1. PaAgK2Se4 [P2/m, no. 10]: r2SCAN+rVV10 shifted to the HSE06 gap computed onset above band gap 0.15 eV, onset of direct absorption at 10 per μm 2.03 eV, direct absorption at 589 nm 13 per μm, efficiency of an ideal solar cell 0.5 μm thick by direct absorption 25.9 %
2. GaRuCoCr [F-43m, no. 216]: DFT (r2SCAN) bulk over shear modulus 1.80, longitudinal sound speed 6.13 km/s, transverse sound speed 3.47 km/s, mean sound speed 3.85 km/s, Debye temperature 494 K, minimum lattice thermal conductivity 1.3 W/(m K)
3. Pa3Ca5N8 [R-3m, no. 166]: DFT (r2SCAN) nearest neighbours (Pa–N) 2.32 Å, nearest neighbours (Ca–N) 2.49 Å
4. CuYTe2 [P3m1, no. 156]: r2SCAN+rVV10 gap slope with pressure -48.9 meV/GPa, computed gap slope with log volume 2.80 eV, computed least direct gap slope with log volume 1.67 eV, hydrostatic bulk modulus 57.2 GPa
5. RbH3Se2 [Cmc2_1, no. 36]: hybrid DFT (HSE06) computed least direct gap 4.09 eV, computed band gap with spin-orbit coupling 3.98 eV
6. SnGaRu2 [Fm-3m, no. 225]: DFT (r2SCAN) reflectance (450 nm) 44 %, reflectance (550 nm) 48 %, reflectance (633 nm) 40 %, reflectance (650 nm) 39 %
7. Rh2LaSbP [P4/nmm, no. 129], Mössbauer hyperfine parameters of 121Sb: DFT (r2SCAN) isomer shift against InSb (Sb) 1.94 mm/s, quadrupole coupling (Sb) 0.28 mm/s, field gradient Vzz (Sb) -0.63 ×10²¹ V/m², field gradient's asymmetry (Sb) 0.00
8. ZnPtNiZr [I-4m2, no. 119]: DFT (r2SCAN) plasma frequency 2.77 eV, rms Fermi velocity 3.57 ×10⁵ m/s, resistivity times mean free path 25.3 ×10⁻¹⁶ Ω m², lowest plasma frequency 2.65 eV, highest plasma frequency 3.00 eV, resistivity times mean free path along best axis 22.0 ×10⁻¹⁶ Ω m²
9. SrNiRhGe2 [P4/nmm]: DFT (r2SCAN) permittivity at 633 nm (ε1) -5.2, permittivity at 633 nm (ε2) 15
10. PtMnTe4 [C2/m, no. 12]: r2SCAN+rVV10 elastic constant (C44) 41.8 GPa, elastic constant (C55) 27.9 GPa, elastic constant (C66) 14.8 GPa, elastic constant (C15) -23.3 GPa, elastic constant (C25) 3.7 GPa, elastic constant (C35) -15.1 GPa
11. Zn3Co5 [Cmmm, no. 65]: DFT (r2SCAN) mean Bader basin volume (Co) 11.8 Å³, mean Bader basin volume (Zn) 11.7 Å³
12. Zn4Pt2Ba3 [C2/m, no. 12]: DFT (r2SCAN) plasma frequency 3.14 eV, rms Fermi velocity 4.00 ×10⁵ m/s, resistivity times mean free path 22.3 ×10⁻¹⁶ Ω m², lowest plasma frequency 2.33 eV, highest plasma frequency 3.70 eV, resistivity times mean free path along best axis 17.2 ×10⁻¹⁶ Ω m²
13. ordered BiSb0.5As1.5 [Pmmn, no. 59]: hybrid DFT (HSE06) computed band gap 0.00 eV
14. PuB12 (plutonium dodecaboride) [Fm-3m, no. 225]: DFT (r2SCAN) sizes of spin moments (with spin-orbit coupling, Pu) 4.07 μB
15. C9H11ClCuN6 [Pmn2_1, no. 31]: r2SCAN+rVV10 quadrupole coupling size (Cl) 3.72 MHz, highest NQR line (Cl) 2.03 MHz
16. ordered Zr0.25Ti0.75Au [P4mm, no. 99]: DFT (r2SCAN) mean Bader basin volume (Zr) 16.2 Å³, mean Bader basin volume (Ti) 12.7 Å³, mean Bader basin volume (Au) 21.7 Å³
17. Rh7Y4Sb6 [Im-3m, no. 229]: DFT (r2SCAN) nearest neighbours (Rh–Sb) 2.70 Å, nearest neighbours (Y–Rh) 3.09 Å
18. Cs2LiIrF6 [Fm-3m]: DFT (r2SCAN) formation energy -2.52 eV per atom
19. AlP3 [R-3m]: DFT (r2SCAN) reflectance (450 nm) 52 %, reflectance (550 nm) 47 %, reflectance (633 nm) 49 %, reflectance (650 nm) 49 %
20. ZnS2O6·6H2O [P-1, no. 2]: r2SCAN+rVV10 shifted to the HSE06 gap onset of direct absorption at 1 per μm 7.36 eV, computed onset above band gap 0.17 eV, onset of direct absorption at 10 per μm 7.50 eV, direct absorption at 589 nm 0.00 per μm, efficiency of an ideal solar cell 0.5 μm thick by direct absorption 0.0 %
21. PaCsF6 [R-3, no. 148]: r2SCAN + SOC valence spin splitting 0.00 meV, valence spin splitting coefficient α 0.00 eV Å, conduction spin splitting 0.00 meV, conduction spin splitting coefficient α 0.00 eV Å
22. Ga2Ba3Sb4 [C2/c, no. 15]: r2SCAN+rVV10 shifted to the HSE06 gap refractive index at long wavelengths 3.40, electronic permittivity 11.5, refractive index at 589 nm 4.25, birefringence at long wavelengths 0.251, birefringence at 589 nm 0.562, onset of direct absorption at 1 per μm 1.32 eV
23. PaHgTl2Br6 [P1, no. 1]: r2SCAN+rVV10 nearest neighbours (Pa–Br) 2.75 Å, nearest neighbours (Tl–Br) 3.17 Å, nearest neighbours (Tl–Hg) 3.32 Å
24. RhPt5Se12 [C2/m, no. 12]: r2SCAN+rVV10 mean Bader charge (Pt) 0.15 e, mean Bader charge (Rh) 0.33 e, mean Bader charge (Se) -0.09 e